Calculated properties

## MnOTe [Imm2]
MACE-MPA-0 (machine-learned potential) results
remark: doubtful
softest optical mode frequency at q = 0 (negative if unstable): 39.96 cm-1